compound  symmetry  case  functional  surface energy [J/m²]
B1 In1 N1 Sb1 (11-20)  P3m1, #156  film 7.2 angstroms in thickness  PET-OMAD-S (machine-learned potential)  0.4